Simulation summary

With AMSET without the carriers' screening of phonons (r2SCAN's bands fitted to HSE06's, with spin-orbit coupling), we obtain for beta-InSe [P6_3/mmc, hexagonal] a share of polar phonons in the pure crystal's scattering of holes at 300 K of 94 %, a ratio of the best axis's peak power factor with holes at 300 K by AMSET to the worst axis's at that doping of 7.2, a peak power factor with holes at 300 K by AMSET along the best axis of 13.9 μW/(cm K²), a conductivity with 10¹⁹ holes per cm³ at 300 K by AMSET of 95 S/cm and a mobility with 10¹⁹ holes per cm³ at 300 K by AMSET of 59 cm²/(V s).

With DFT (r2SCAN), we obtain for Ge3Sb4O12 (321) [I-43d, cubic] (remark: may be polar) a surface energy of 0.88 J/m².

Calculations on Tl3TaSe4 (110) [I-43m, cubic] with r2SCAN+rVV10 (remark: may be polar) yield a surface energy of 0.61 J/m².

Calculations on SrLa3Te4 [Cmmm] with DFT (r2SCAN) yield a net moment of 0.00 μB per atom.

Calculations on Cs4NbO4 [I-4, tetragonal] with rev-vdW-DF2 yield an energy of formation of -1.99 eV per atom.

With G₀W₀@r2SCAN, we obtain for Hf2Se [P6_3/mmc, hexagonal] (start: r²SCAN) a quasiparticle weight Z at the Fermi level by G0W0 from r2SCAN of 0.70, a narrowing of the bands at the Fermi level by G0W0 from r2SCAN of -3 % and an occupied bandwidth by G0W0 from r2SCAN of 8.40 eV.

Calculations on LiGeSbSe3 [P1, triclinic] with r2SCAN+rVV10 yield a bulk modulus of 32 GPa.

Calculations on BaZnO2 [P3_121, trigonal] with DFT (r2SCAN) yield a lattice thermal conductivity along a at 300 K by the Boltzmann equation in r2SCAN of 2.72 W/(m K), a lattice thermal conductivity along b at 300 K by the Boltzmann equation in r2SCAN of 2.72 W/(m K), a lattice thermal conductivity along c at 300 K by the Boltzmann equation in r2SCAN of 3.16 W/(m K), a free path beyond which half of the heat is carried at 300 K by the Boltzmann equation in r2SCAN of 41.3 nm, a mean lattice thermal conductivity with one isotope of each element at 300 K by the Boltzmann equation in r2SCAN of 2.88 W/(m K) and a share of the heat-carrying phonons' scattering that is by four-phonon collisions at 300 K by the Boltzmann equation in r2SCAN of 10.3 %.